Simulation summary

## clean Mo(110) surface, surface Mo atom (bonded to 10 Mo, and to 2 C of the adsorbate; level with the adsorbate-free surface's top heavy atom; one of 3 alike) beside intact adsorbed Ru(acac)3, adsorbate coverage of 0.65 per nm²
r²SCAN+rVV10 results
remark: partly dissociated, with a bond stretched by over 18%; at best metastable, as a reacted form is lower
smallest bonded Mo–Mo distance: 2.67 Å
maximum bond distance r_max(Mo–Mo): 3.17 Å
shortest Mo(surface)–C(adsorbate) bond length: 2.36 Å
largest Mo(surface)–C(adsorbate) bond distance: 2.41 Å